DFT results

We ran HSE06 on a neutral Sb vacancy (site 4 of 8) in GaAl7Sb8 (Cm) (32-atom cell, from the pure elements) (remark: doubtful: it includes the strain energy of another functional's geometry) and found that its E$_{form}$ is 3.70 eV.

We ran PBEsol on a neutral missing In atom in Rh$_{6}$In$_{3}$B$_{2}$Sn$_{2}$ (P$\bar{6}$2m, No. 189) (26-atom cell, from the pure elements) and found that its E$_{form}$ is 2.86 eV.